First-principles data

Crystal, Symmetry, Case, Method, Result, expt.
cubic SnBaO3, -, -, PBE, length of lattice vector a 4.181 Å; density ρ 6.907 g/cc; mean nearest-neighbor separation 2.264 Å, "a = 4.115 Å (cubic perovskite), density 7.238 g/cm³"
ZnCdMg2O4, "P4/mmm, tetragonal", -, PBEsol, volume per atom 10.7 Å3/atom, -
PdSi, "Pmmn, orthorhombic", pressure: 1.5 GPa, PBE, "near-Fermi-level density of states (DOS, window half-width ≈ 0.2 eV) 0.244 states/eV per atom; mean Fermi speed 7.341 10⁵ m/s", -
TiHfSr2O6, "P4/mmm, tetragonal", -, PBE, enthalpy of formation -3.26 eV atom⁻¹, -